Simulation summary

At the r2SCAN+rVV10 level, the band of the O-H stretch of OH bonded to Si (one mode per cell) at the reacting site before the step Zr-O-H* + HfCl4 → Zr-O-HfCl3* + HCl (earlier: ZrCl4 binds at O-H and loses Cl as HCl, then H2O replaces the grafted group's Cl with OH, releasing HCl (three times)) on α-cristobalite SiO2(101) with 4.9 single silanols per nm² (1.6 nm² cell) shows a bond length averaged over the stretching bonds of 0.963 Å and a Cartesian interatomic force constant along the bond of 49.3 eV/Å².